First-principles data

* amorphous InGaZnO4 cooled from the melt at 3 K/ps, O atom (bonded to 3 In and 1 Zn; 3.46 Å from the defect) at an O vacancy (charge 0; the missing O was bonded to 1 In, 1 Ga and 2 Zn; nearest metals Ga at 1.6 Å, Zn at 1.9 Å, Zn at 2.5 Å, In at 2.5 Å and Ga at 3.5 Å): LAK on r2SCAN geometries (remark: such values missed their lab check; a learned potential made the glass; the sign means little, as η is near 1) C_Q(¹⁷O) 1.84 MHz